Calculated properties

Within r2SCAN, orthorhombic Ba2CaPt2 in Immm is found to have a field gradient Vzz (Pt) of -17.4 ×10²¹ V/m² and a field gradient's asymmetry (Pt) of 0.49.
Cr3Rh2Ir3 in Immm was studied in r2SCAN + spin-orbit coupling, where its magnetic anisotropy constant equals 7.74 MJ/m³, its magnetic anisotropy energy equals 1.8 meV per magnetic atom, its magnetic anisotropy field equals 84 T, its magnetic hardness parameter equals 13.54 and its bound on the energy product equals 11 kJ/m³.
rhombohedral Bi3AsTe6 in R3m was studied in r2SCAN + spin-orbit coupling (remark: The undoped crystal's own electrons and holes change the coefficient by 10 μV/K or more up to 10¹⁹ per cm³ at 300 K, up to 10²⁰ at 600 K and up to 10²⁰ at 900 K, and the second set's often at heavier doping and lower temperature too. Those values, of which some even have their sign reversed, hang on the gap, and on giving electrons and holes the same relaxation time. r2SCAN usually makes a gap too narrow. HSE06 gives these bands a gap of 0.07 eV), where its undoped Seebeck coefficient (600 K) equals 7 μV/K and its undoped Seebeck coefficient (900 K) equals -11 μV/K.
Within r2SCAN, Fe55Ta10B35 metallic glass (at.%) (remark: a learned potential made the glass; the density missed its lab check) is found to have a mean coordination by solid-angle shells of 11.555 and a mean bond length by solid-angle shells of 2.421 Å.
orthorhombic Ba2As in Cmce was studied in r2SCAN+rVV10, where its net magnetic moment equals 0.00 μB per atom.
Sb on Ta's site in B-Ta2O5 in C2/c (in the growth that favours it most) was studied in r2SCAN with HSE06 band edges, where its formation energy with Fermi level at valence band top (charge +2) equals -0.68 eV, its formation energy with Fermi level at valence band top (charge +1) equals -0.84 eV and its formation energy with Fermi level at valence band top (charge 0) equals -0.02 eV.
monoclinic Ba2Mn(OH)6 in P21/c was studied in r2SCAN + spin-orbit coupling, where its magnetic anisotropy constant equals 0.015 MJ/m³ and its magnetic anisotropy energy equals 0.016 meV per magnetic atom.
Within r2SCAN+rVV10, monoclinic C2H8AuBrN4S2 in C2/c is found to have a field gradient Vzz (Au) of -56.1 ×10²¹ V/m², a field gradient's asymmetry (Au) of 0.54, a quadrupole coupling size (Au) of 742 MHz, a highest NQR line (Au) of 389 MHz, a field gradient Vzz (C) of 3.17 ×10²¹ V/m² and a field gradient's asymmetry (C) of 0.12.
tetragonal TiVPt2 in P4/mmm was studied in r2SCAN + spin-orbit coupling, where its magnetic anisotropy constant equals 0.47 MJ/m³ and its magnetic anisotropy energy equals 0.17 meV per magnetic atom.
Mobile electrons in orthorhombic Sr2Ge in Pnma was studied in r2SCAN + spin-orbit coupling (remark: The undoped crystal's own electrons and holes change the coefficient by 10 μV/K or more up to 10¹⁹ per cm³ at 900 K, and the second set's often at heavier doping and lower temperature too. Those values hang on the gap, and on giving electrons and holes the same relaxation time. r2SCAN usually makes a gap too narrow), where its Seebeck coefficient at 300 K (doping 1e+21 per cm³) equals -40 μV/K.
Substitutional Sn on the Te site in orthorhombic Te2SO7 in Pmn21 (at the allowed chemical potentials that minimize its formation energy) was studied in r2SCAN+rVV10 with HSE06 band edges (remark: further charges may be stable; The perfect crystal gains by a distortion that a defect or a carrier set off in another calculation, so it is probably unstable at 0 K, and these numbers are for the undistorted form), where its formation energy with Fermi level at valence band top (charge 0) equals 0.50 eV.
Within r2SCAN, Hf2Fe in I4/mcm is found to have a mean spins by Hirshfeld partitioning (Fe) of 1.06 μB.
tetragonal BaTe2 in I4/mcm was studied in r2SCAN+rVV10 and r2SCAN, where its electron polaron mass equals 0.51 m_e.
Hole-type charge carriers in tetragonal PrTeCl in P4/nmm was studied in r2SCAN + spin-orbit coupling (remark: The undoped crystal's own electrons and holes change the coefficient by 10 μV/K or more up to 10¹⁸ per cm³ at 600 K and up to 10¹⁹ at 900 K, and the second set's often at heavier doping and lower temperature too. Those values hang on the gap, and on giving electrons and holes the same relaxation time. r2SCAN usually makes a gap too narrow. In the DFT code and without spin-orbit coupling, HSE06 gives these bands a gap of 1.01 eV), where its Seebeck coefficient at 900 K (doping 1e+18 per cm³) equals 13 μV/K.
monoclinic In2SiTe6 in C2/c was studied in r2SCAN + spin-orbit coupling (remark: The undoped crystal's own electrons and holes change the coefficient by 10 μV/K or more up to 10¹⁹ per cm³ at 900 K, and the second set's often at heavier doping and lower temperature too. Those values, of which some even have their sign reversed, hang on the gap, and on giving electrons and holes the same relaxation time. r2SCAN usually makes a gap too narrow. HSE06 gives these bands a gap of 1.22 eV), where its undoped Seebeck coefficient (second, 600 K) equals 39 μV/K.
Within r2SCAN, NaAuO2 in Cmcm is found to have a quadrupole coupling size (Au) of 104 MHz and a highest NQR line (Au) of 55.9 MHz.
Within r2SCAN, rhombohedral Li4Pu3S8 in R-3m is found to have a calculated band gap of 0.70 eV.
Within HSE06, F on Se's site in BaAg2SnSeS3 in P1 is found to have a transition level above valence band (+1/-1) of 0.48 eV and a transition level below conduction band (+1/-1) of 0.73 eV.
monoclinic BiCuIrO6 in Pc was studied in r2SCAN, where its calculated band gap with spin-orbit coupling equals 0.13 eV.
Substitutional Mn on the Bi site in orthorhombic Ba2Bi2O7 in Imma (at (0, 0, 0.5) on the 4b Wyckoff position) was studied in r2SCAN with HSE06 band edges (remark: further charges may be stable), where its transition level above valence band (+2/+1) equals 0.62 eV and its transition level below conduction band (+2/+1) equals 0.81 eV.
Within r2SCAN + spin-orbit coupling, CoRuSe4 in P21/c is found to have a magnetic anisotropy constant of 0.17 MJ/m³ and a magnetic anisotropy energy of 0.11 meV per magnetic atom.
VRh4Pt in Cmmm was studied in r2SCAN, where its field gradient Vzz (Pt) equals -5.71 ×10²¹ V/m² and its field gradient's asymmetry (Pt) equals 0.73.
Within r2SCAN+U, monoclinic NiCoP4O12 in C2/c (T/K = 300) is found to have a median free path (heat carriers) of 9.1 nm.
3R-ZrCl2 in R3m was studied in r2SCAN+rVV10 shifted to the HSE06 gap, where its direct absorption at 589 nm equals 4.6 per μm and its efficiency of an ideal solar cell 0.5 μm thick by direct absorption equals 13.4 %.